[r²SCAN+rVV10] amorphous SiO2 surface with an OH density of 4.1 nm⁻², bis(ethylcyclopentadienyl)ruthenium adsorbed on a full inhibitor layer of 1,2,4-triazole (bound by triazole + OH* → C2H2N3* + H2O; 3.4 per nm²), less one molecule per cell,, 1.45 nm² surface unit cell (remark: one patch of a glass that a learned potential made; the slab has a lower form): shortest distance from the molecule's H to the surface's O = 2.33 Å, height of the precursor's Ru above the undisturbed layer's top heavy atom = 1.0 Å, net Bader charge of the adsorbed molecule = 0.02 e